wurtzite-phase Al0.67Sc0.33N(0001) layer between two tantalum (110) contacts held at the same potential, 8 cation planes thick, ordered alloy with zigzag chains of the rarer cation, bcc Ta strained to fit the film, single domain by LDA on r2SCAN+rVV10 geometries (remark: the same calculation in HSE06 missed its lab check; the electrode is strained by up to 5.2%; an interface reacted) => electron barrier (interface that the polarization points away from) 0.63 eV, electron barrier (interface that the polarization points toward) 0.69 eV, hole barrier (interface that the polarization points away from) 2.14 eV, hole barrier (interface that the polarization points toward) 2.09 eV
aqueous Ga(OH)2(H2O)-PH2 + HF reaction (Ga–P cleavage, GaP cluster model), 2 further explicit waters, etchant at 1 mol/L, a path on which the metal first binds the new group by LC-ωPBE-D3(BJ)/SMD//B3LYP-D4 (remark: this method missed its lab check; the change with temperature is unreliable; the metal has fewer neighbors than in many solids, so may react far more easily than its film; the metal may hold too few waters; ωB97M-V's barriers on metals are below measured ones) => log10 of the Eyring rate per bond in s⁻¹ (80 °C, 1 mol/L of etchant) 4.8
the Σ3 (7 7 -11)/(-5 -5 13)[1-10] asymmetric tilt grain boundary in fcc Al by LAK + Landauer transport (remark: the same calculation in r2SCAN missed its lab check) => specific resistance 0.293 fΩ m², mean electron reflection probability (incident from the (7 7 -11) grain) 28.3 %, mean electron reflection probability (incident from the (-5 -5 13) grain) 29.7 %, Landauer conductance per area 0.9873 ×10¹⁵ S/m²
rutile TiO2 with 1 Si for Ti in 8 formula units, (110) film clamped to the lattice of MoO2, space group Cm by DFT (PBEsol) (remark: not checked against measurements; for one orientation of the dopants) => calculated band gap 2.17 eV
180° domain wall on (100) in polar orthorhombic (Pca21) HfO2, with the tetragonal pattern kept and the polar layers in register, at +2% biaxial strain across the polar axis by HSE06 on r2SCAN+rVV10 geometries (remark: not checked against measurements) => wall energy 158.1 mJ/m², barrier for the whole wall to move one step (with oxygen staying in its cation tetrahedron) 128.3 mJ/m²
CoSi in P213, free-standing 1.1 nm thick (100) film, 20 atomic layers, both faces Co/Si-terminated and cut 0.87 Å above the next Co/Si layer, with 5.2 O atoms/nm² adsorbed in an ordered layer on the top face, 300 K, current along the more conductive in-plane <100> axis, by projection on atomic spheres by r2SCAN meta-GGA (remark: magnetic here, unlike the bulk, perhaps spuriously) => share of the ballistic conductance (layer 12 from the top, Co) 11.1 %, share of the ballistic conductance (layer 13 from the top, Co) 12.6 %, share of the ballistic conductance (layer 14 from the top, Si) 0.8 %, share of the ballistic conductance (layer 15 from the top, Si) 0.6 %, share of the ballistic conductance (layer 16 from the top, Co) 9.5 %, share of the ballistic conductance (layer 17 from the top, Co) 16.0 %
amorphous SiO2 with 4.1 OH/nm², tetrakis(dimethylamido)hafnium adsorbed on a full inhibitor layer of trimethoxy(propyl)silane (bound by Si(nPr)(OMe)3 + H* → SiC5H13O2* + CH4O; 2.8 per nm²), 1.45 nm² cell, gas at 10 Pa by transition-state theory on r2SCAN+rVV10 (remark: not checked against measurements; one patch of a glass that a learned potential made; the slab has a lower form; with estimated vibrations) => log10 of the equilibrium fractional coverage by the intact molecule, ignoring reactions (250 °C) -9.5
tetragonal (P42/nmc) phase of ZrO2 doped with Co on 9.38% of cation sites, with 4.69% of the O sites vacant for charge compensation, stress-free, one quasi-random Zr29Co3O61 cell by r2SCAN+rVV10 => mean Bader charge of Co 1.37 e, mean Bader charge of Zr 2.69 e, mean Bader charge of O -1.34 e
regular Ga-O bond near the a-Al2O3/a-InGaZnO4 interface, 2.3 Å into the amorphous InGaZnO4 from interface 1, total charge 0, reaction: among the atoms of Ga-O + HF, a step that breaks Ga-O and O-H and forms O-H by r2SCAN+rVV10 (remark: one path at one site in one model; not checked against measurements) => energy of the initial state relative to the neutral site alone and HF in the gas -0.57 eV, energy of the final state relative to the neutral site alone and HF in the gas -0.71 eV
decomposition of adsorbed Mo(PF3)6 to adsorbed Mo(PF3)5 and adsorbed PF3 on the Mo(110) surface by harmonic transition-state theory on r2SCAN+rVV10//rev-vdW-DF2 (remark: the same calculation in rev-vdW-DF2 missed its lab check on barriers; only an estimate, as no saddle converged; a reactant or product has no intact minimum; further bonds break past the saddle) => log10 of the forward rate constant in s⁻¹ (200 °C) 2.8, log10 of the forward rate constant in s⁻¹ (300 °C) 4.5, log10 of the forward rate constant in s⁻¹ (400 °C) 5.6, log10 of the reaction probability per collision from the gas (300 °C) -8.5
dissociative electron attachment to gas-phase IrOF2 yielding IrF2⁻ + O by r2SCAN-D4//ωB97X-D3(BJ) (remark: not checked against measurements) => thermochemical threshold energy at 0 K 2.05 eV
Si-rich antiphase boundary on (0 0 1) with displacement vector 1/3[0 0 1] in C11b MoSi2 by DFT (PBEsol) (remark: not checked against measurements) => antiphase boundary energy (at the chemical potential of elemental Si) 2.663 J/m²